DFT results

tetragonal lead titanate, interstitial molybdenum atom (Mo_{i}); HSE06; distance from the Mo atom to its nearest neighbour, O (charge +1) 2.06 Å; distance from the Mo atom to its nearest neighbour, O (charge 0) 2.06 Å